Simulation summary

The reaction O-H* + MoO2Cl2 → O-MoO2Cl* + HCl at a full inhibitor layer of butanethiol (bound by BuSH + OH* → C4H9S* + H2O; 3.3 per nm²), less one molecule per cell, on amorphous HfO<sub>2</sub> with 6.7 OH/nm² (1.19 nm² cell) was studied in r2SCAN+rVV10 (remark: not checked against measurements; one patch of a glass that a learned potential made), where its TS energy relative to separated reactants equals -0.69 eV, its reaction barrier from the adsorbed state equals 0.50 eV, its change in transition-state energy due to the inhibitor (inhibited − uninhibited, most favorable site on each) equals 0.42 eV, its reaction energy to the adsorbed products, relative to the separated reactants equals -0.88 eV and its E(separated products) − E(separated reactants) equals -0.46 eV.
Within HSE06 on r2SCAN geometries, a Zn atom (bonded to 4 O at 1.94 to 2.10 Å) in amorphous 2:2:1 indium-gallium-zinc oxide (defect-free, quenched sample 1) (remark: such values missed their lab check; a learned potential made the glass; the sign means little, as η is near 1) is found to have a ⁶⁷Zn NMR quadrupolar coupling parameter C_Q of -12.1 MHz.
Ta(NMe2)5 adsorbed on amorphous SiO2 with 4.1 Si-CH3 per nm² (coverage 0.69 per nm², intact) was studied in r2SCAN+rVV10 (remark: one small patch, and a learned potential made the glass), where its minimum non-bonding H···H separation, adsorbate to surface equals 1.97 Å and its largest change in Ta-N bond length on adsorption equals 0.016 Å.
the tetragonal (P42/nmc) phase of ZrO<sub>2</sub> doped with Y on 6.25% of cation sites, with 1.56% of the O sites vacant for charge compensation (clamped to the polar phase's (111) plane at -3% biaxial strain, in its own lowest orientation, one quasi-random Zr30Y2O63 cell) was studied in r2SCAN+rVV10 (remark: the tetragonal cell is distorted, and is tetragonal only on average), where its mean Bader net atomic charge on yttrium equals 2.26 e, its mean Bader net atomic charge on zirconium equals 2.69 e and its mean Bader net atomic charge on oxygen equals -1.35 e.
C2/m β-Ga<sub>2</sub>O<sub>3</sub> with 8.33% La-for-Ga substitution (3.2×10²¹ dopants per cm³) (periodic array of neutral dopants, site beside 6 O, at the undoped r2SCAN lattice, no spin-orbit coupling) was studied in DFT-r2SCAN (remark: not checked against measurements), where its rms electron–defect scattering matrix element of the dopant multiplied by supercell volume Ω, for q = 0.87 Å⁻¹ at 1.74 eV from the conduction band edge equals 36 eV Å³.
Within ωB97M-V//ωB97X-D3(BJ), the gas-phase dissociation CH2CHO⁺ (rearranged) → CH2=C=O⁺ + H (parent molecule: vinoxy radical) (remark: not checked against measurements) is found to have an energy change on dissociation at 0 K of 1.99 eV.
Ru at the Σ5 (210)[001] symmetric tilt grain boundary in fcc Cu (one solute atom per 0.86 nm²) was studied in DFT-r2SCAN (remark: this method missed its lab check), where its solute segregation energy to the lowest-energy site from a substitutional site in bulk Cu (negative if bound) equals -0.08 eV.
An ordered monolayer of the carboxylic acid C7H6O2 (R-COOH → RCOO* + ½ H2, R = phenyl) on (110) face of bare tungsten was studied in r2SCAN+rVV10 on rev-vdW-DF2 geometries (remark: not checked against measurements; a small difference, which magnifies errors), where its grafting energy per additional molecule between grafting densities of 4.04 and 4.72 nm⁻² (negative = favourable) equals -3.0 eV.
Within DD-RSH-CAM, the point defect Be<sub>Ge</sub> in zinc-blende GeSi [F-43m, #216] is found to have a closest beryllium–silicon distance, charge state -1 of 2.19 Å and a Be off-site displacement, q = -1 of 0.05 Å.
Within detailed balance with unit sticking on optB88-vdW//rev-vdW-DF2, the Si<sub>2</sub>Cl<sub>6</sub>/HfSi(210) adsorption system (Si-terminated surface, crystal axes chosen so that b < c < a) (remark: the same calculation in rev-vdW-DF2 missed its lab check on binding energies; a pose with a barely broken bond is lower; some starts fell apart, so it may be short-lived) is found to have a log10 of the rate constant for desorption in s⁻¹ at 200 °C of 0.3, a log10 of the rate constant for desorption in s⁻¹ at 300 °C of 3.2 and a log10 of the rate constant for desorption in s⁻¹ at 400 °C of 5.2.
Within LAK ΔSCF on r2SCAN geometries, a Ga atom (with a share of the trapped electrons; neighbours O at 1.81, 1.91 and 1.96 Å; nearest metal Ga at 2.48 Å; 1.55 Å from the defect) at an O vacancy (charge 0; the missing O was bonded to 4 Ga; nearest metals Ga at 1.5 Å, Ga at 1.8 Å, Ga at 2.3 Å, Ga at 2.3 Å and Ga at 3.4 Å) in amorphous Ga<sub>2</sub>O<sub>3</sub> (remark: not checked against measurements; a learned potential made the glass) is found to have a core-electron binding energy shift ΔCEBE of Ga 2p from the Ga mean in the defect-free film of -0.90 eV.
Within r2SCAN with HSE06 band edges, the point defect B<sub>Ta</sub> in anosovite-type tritantalum pentanitride (on the 8f site with 6 N neighbours at a mean 2.09 Å, with the pure elements as reservoirs) (remark: not checked against measurements) is found to have a formation energy ΔE<sub>f</sub> with the Fermi level at the center of the bandgap of 4.28 eV and a most stable charge state with the Fermi level at midgap of 4 e.
Within a collision-limit estimate on ωB97M(2)//PBE0-D3(BJ), the gas-phase reaction ZnHMe → ZnH + Me (remark: not checked against measurements) is found to have a log10 of an upper bound on the high-pressure rate constant in s⁻¹ at 200 °C of -17.2, a log10 of an upper bound on the high-pressure rate constant in s⁻¹ at 300 °C of -11.1 and a log10 of an upper bound on the high-pressure rate constant in s⁻¹ at 400 °C of -6.9.
Within DFT-HSE06, the tetragonal (P42/nmc) phase of Hf<sub>0.5</sub>Zr<sub>0.5</sub>O<sub>2</sub> doped with Zn on 6.25% of cation sites, with 3.12% of the O sites vacant for charge compensation (stress-free, one quasi-random Hf15Zr15Zn2O62 cell) (remark: not checked against measurements) is found to have a pseudocubic lattice parameter, shortest axis of 5.070 Å, an intermediate-length cell edge in the pseudocubic setting of 5.077 Å and a longest pseudocubic lattice parameter of 5.167 Å.
Al–Ti co-doped polar o-phase HfO<sub>2</sub> (Pca2_1) with Al on 12.5% and Ti on 6.25% of cation sites, compensated by vacancies on 3.12% of O sites (stress-free, one quasi-random Hf26Al4Ti2O62 cell, uniform polarization reversal with oxygen crossing the cation planes, through Pbcm) was studied in r2SCAN+rVV10 (remark: not checked against measurements; the polar phase is strongly distorted), where its ferroelectric switching barrier equals 168.0 meV per formula unit, its E<sub>reversed</sub> − E<sub>initial</sub> (dopants fixed in place) equals 38.1 meV per formula unit and its P<sub>s</sub> along c (ΔP/2) equals 84.2 μC cm⁻².
Within ωB97M-V//PBE0-D3(BJ), the gas-phase reaction Sc(Me-amd)Cp2 → Sc(CH3NC(CH2)NCH3)Cp + CpH (Me-amd: N,N'-dimethylacetamidinate) (remark: not checked against measurements) is found to have an enthalpy change for the reaction at 298 K of 304.5 kJ/mol.
Within RPBE + transition-state theory with r2SCAN vibrations, trigonal Pd<sub>2</sub>Al<sub>3</sub> [P-3m1, #164] (0.2 at.% excess Al) (remark: the same calculation in r2SCAN missed its lab check on diffusion in compounds; a lower path may exist) is found to have an E<sub>a</sub> of the formula-unit net-transport diffusivity (not tracer) at 300 °C, ⊥ c of 2.64 eV, a common logarithm of the basal-plane net-transport diffusivity (not the tracer value) of whole formula units in cm²/s at 100 °C of -32.3, a common logarithm of the basal-plane net-transport diffusivity (not the tracer value) of whole formula units in cm²/s at 300 °C of -21.1 and a common logarithm of the basal-plane net-transport diffusivity (not the tracer value) of whole formula units in cm²/s at 400 °C of -17.6.
the transition state of the gas-phase ligand metathesis of WCl<sub>5</sub> with SiH<sub>2</sub>Cl<sub>2</sub> yielding WHCl<sub>4</sub> and SiHCl<sub>3</sub> (doublet path) was studied in ωB97X-D3(BJ), where its abs(ν<sub>imag</sub>) equals 92 cm-1, its d(W–Si) of the additional bond between the reactants equals 3.14 Å, its MBO of the extra W–Si bond between the two reactants equals 0.15, its total Hirshfeld charge of the reactant 1 fragment equals 0.03 e and its excess of spin-up over spin-down electrons on the first reactant's atoms equals 1.00.
Within r2SCAN + Landauer transport, B at the interface of a Σ7 (0001) twist bicrystal of hcp Ru (interstitial, 0.75 solute atoms per nm²) (remark: this method missed its lab check on pure metals' clean boundaries; the solute changed the boundary's structure; may not be converged) is found to have a change in specific resistance relative to the clean grain boundary of -0.019 fΩ m², a specific resistance of 0.608 fΩ m², an average probability of electron reflection of 50.6 % and a Landauer conductance divided by cross-sectional area of 0.8320 ×10¹⁵ S/m².
The etch step *Al + *OH + HF(g) → *Al-F + H2O(g) (HF turning OH into H2O) on AlN(10-10) with all top-layer Al and N atoms singly terminated by OH and H, respectively (0.93 nm² cell) was studied in transition-state theory on RPBE//r2SCAN+rVV10 (remark: not checked against measurements; the surface is metastable, as it has a lower form), where its log10 of the reaction rate per free site in s⁻¹ from the gas phase at 1 Torr and 600 °C equals 1.2, its log₁₀ of the surface reaction rate constant k (s⁻¹) from the adsorbed state at 25 °C equals 4.3, its log₁₀ of the surface reaction rate constant k (s⁻¹) from the adsorbed state at 250 °C equals 7.7 and its log₁₀ of the surface reaction rate constant k (s⁻¹) from the adsorbed state at 600 °C equals 9.5.
Within DFT-r2SCAN, orthorhombic La<sub>3</sub>Pt<sub>4</sub>Zn<sub>4</sub> [Immm, #71] (r2SCAN structure, axes a < b < c) is found to have a ballistic-limit conductance per cross-sectional area, current crossing the (001) plane of 0.300 ×10¹⁵ S/m², a ballistic-limit conductance per cross-sectional area, current crossing the (100) plane of 0.489 ×10¹⁵ S/m², a ballistic-limit conductance per cross-sectional area, current crossing the (010) plane of 0.405 ×10¹⁵ S/m², a ballistic-limit conductance per cross-sectional area, current crossing the (110) plane of 0.486 ×10¹⁵ S/m², a ballistic-limit conductance per cross-sectional area, current crossing the (101) plane of 0.481 ×10¹⁵ S/m² and a ballistic-limit conductance per cross-sectional area, current crossing the (011) plane of 0.382 ×10¹⁵ S/m².
Within r2SCAN+rVV10, Sc-doped wurtzite GaN with Sc on 41.7% of cation sites ((0001) film at -2% biaxial strain, one quasi-random Ga28Sc20N48 cell, uniform polarization reversal through the layered hexagonal structure) (remark: this method missed its lab check; real films switch at far lower fields) is found to have an intrinsic coercive field for forward switching, from the steepest slope of the energy path of 29.0 MV/cm and an intrinsic coercive field from max. dE/dP along the path, backward switching of 28.7 MV/cm.
Within HSE06 on r2SCAN geometries, a Zn atom (neighbours O at 1.89, 1.90 and 1.99 Å; nearest metal In at 3.30 Å; 2.07 Å from the defect) at an O vacancy (charge +2; the missing O was bonded to 1 Ga and 2 Zn; nearest metals Zn at 2.1 Å, Zn at 3.1 Å, Zn at 3.3 Å, Zn at 3.4 Å and In at 3.4 Å) in reduced-density amorphous InGaZnO<sub>4</sub> (ρ = 5.24 g cm⁻³) (remark: such values missed their lab check; a learned potential made the glass; includes a lasting rearrangement of the glass) is found to have a ⁶⁷Zn NMR quadrupolar coupling parameter C_Q of 48.0 MHz and a quadrupole asymmetry parameter η of 0.66.
Within HSE06 on r2SCAN geometries, a Ga atom (bonded to 5 O; 3.76 Å from the defect) at interstitial H (charge +1; as a hydroxyl; nearest metals In at 2.8 Å, Ga at 2.9 Å, In at 2.9 Å, In at 3.1 Å and In at 3.1 Å) in a-In-Ga-O (cation ratio In:Ga = 3:1) (remark: such values missed their lab check; a learned potential made the glass; includes a lasting rearrangement of the glass) is found to have a ⁷¹Ga quadrupole coupling constant (C_Q) of -12.6 MHz.
The point defect Ge<sub>Zr</sub> in monoclinic zirconium oxide (charge -1, spin 1/2, about C1 symmetry, nucleus: O with 3 Zr at 2.08 to 2.19 Å, 2.57 Å from the atom with the most spin) was studied in DFT-HSE06 (remark: this charge is never the stable one), where its ¹⁷O A-tensor eigenvalue of smallest magnitude equals -27.6 MHz, its ¹⁷O HFC principal value A<sub>ii</sub> (second largest in magnitude) equals -27.7 MHz, its ¹⁷O HFC principal value A<sub>ii</sub> (greatest in magnitude) equals -42.2 MHz and its core spin-polarisation contribution to A<sub>iso</sub>(¹⁷O) equals 3.36 MHz.
the gas-phase reaction [PbMe2]2 → 2 PbMe2 was studied in CCSD(T)//PBE0-D3(BJ) (remark: not checked against measurements), where its 298 K dissociation enthalpy equals 54.6 kJ/mol.
Within B2GP-PLYP-D3(BJ)//ωB97X-D3(BJ), the gas-phase ion-pair formation e⁻ + AlClI → AlCl⁺ + I⁻ + e⁻ (remark: not checked against measurements) is found to have a thermochemical reaction threshold ΔE(0 K) of 7.84 eV.
Within ωB97M-V/SMD//B3LYP-D4, the first intermediate in the aqueous cleavage of the Si-N bond of Si(NH2)F2-N(SiH3)2 (a cluster model of silicon nitride) by water (3 further explicit waters, in pure water, associative path; at this point: adduct) is found to have a Wiberg bond index (WBI) for the Si-N bond to the departing group of 0.72, an IAO partial charge of the central Si of 1.88 e, an IAO-derived partial atomic charge on the N being displaced of -1.34 e and a Si-O Wiberg bond order (new bond) of 0.38.
Within HSE06 + Boltzmann transport with a constant mean free path, rhombohedral SrCu<sub>2</sub>Ga [R-3m, #166] (r2SCAN structure) (remark: not checked against measurements) is found to have a [ρ(B) − ρ(0)]/ρ(0) (orbital, B ⊥ J, mean of three axes, Bλ = 100 T nm) of 1.5 %, a [ρ(B) − ρ(0)]/ρ(0) (orbital, B ⊥ J, mean of three axes, Bλ = 1000 T nm) of 36 %, an orbital contribution to the longitudinal magnetoresistance at Bλ = 100 T nm, averaged over x, y and z of 1.0 % and an orbital contribution to the longitudinal magnetoresistance at Bλ = 1000 T nm, averaged over x, y and z of 18 %.
anatase-phase TiO<sub>2</sub> with 1 Pb substituted for Ti and 2 H inserted interstitially in a cell of 8 formula units (lowest arrangement found, stress-free, space group P2, the ideal anatase cell's axes a ≤ b, single domain at 0 K and fixed strain) was studied in r2SCAN+rVV10 with PBEsol's Born charges and ε∞ (remark: this method missed its lab check), where its static relative permittivity ε<sub>r</sub> (lowest principal value) equals 27.6, its intermediate principal value of the static permittivity tensor equals 34.1 and its largest principal static dielectric constant equals 38.0.
Within PBE0-D3(BJ) on r2SCAN+rVV10 geometries, one CO molecule in hydrogenated amorphous silicon, with 10% H (modelled as H12Si108) (at one cell's lowest site, centred 2.34 Å from the nearest atom of the undisturbed glass, closest contact C to H 2.35 Å) (remark: not checked against measurements; a learned potential made the glass; for the intact gas, which may also react with the glass) is found to have an incorporation energy relative to the isolated gas species (negative if bound) of -0.09 eV.
OH adsorbed on hydroxylated α-Al2O3(0001), with 15.3 bridging OH per nm² (coverage 0.73 per nm², reacted: OH2 (with H from the surface, unbound)) was studied in HSE06-D3//r2SCAN+rVV10 (remark: not checked against measurements; other products may be lower), where its reactive adsorption energy E<sub>ads</sub> vs. gas-phase adsorbate (more negative = stronger binding) equals -0.88 eV.